Simulation summary

clean Ru(0001), surface Ru atom (bonded to H and 9 Ru, and to B of the adsorbate; level with the adsorbate-free surface's top heavy atom; one of 3 alike) beside intact adsorbed BH3, coverage 0.99 per nm²
functional: PBEsol ΔSCF on r²SCAN+rVV10 geometries
remark: its lab check passed, but had no case like this
core-level Ru 3d5/2 binding energy (from the Fermi level, calibrated to one measured line): 279.79 eV
core-level Ru 3d5/2 binding-energy shift (relative to the substrate's own line): -0.20 eV